crystal & symmetry & case & theory & remark & energy relative to the P-3m1 order with 25% unlike pairs [meV/atom] \\
\hline
TaNbN$_{2}$ & P$\bar{6}$m2, #187 & ordered, space group P$\bar{6}$m2, 50% unlike pairs & GGA-PBE & doubtful: it includes the strain energy of another functional's geometry & -0.030 \\
HfZr$_{3}$N$_{4}$ & P$\bar{3}$m1, #164 & ordered, space group P$\bar{3}$m1, 12% unlike pairs & PET-OMat-S (machine-learned potential) & - & 0.753 \\